DFT results

V₄C₂AsCl (No. 187), in the unit cell of Co₄C₂AsCl / PBEsol / computed energy gap: 0.0 eV
Al₂CoNiRu (No. 107) / PBE / D(E) averaged from about 0.2 eV below to about 0.2 eV above EF: 0.746 states/eV per atom / spin polarisation of the electronic states near the Fermi level: -51.59 % / largest atomic spin magnetic moment: 1.738 μ_B